tetragonal scheelite BiVO4 (001) surface (I41/a), 8.7 Å thick by HSE03 → calculated electronic band gap 2.87 eV
NiCdSn2 (10-10) surface (P-3m1), 11.0 Å thick by DFT (PBEsol) → calculated electronic band gap 0.00 eV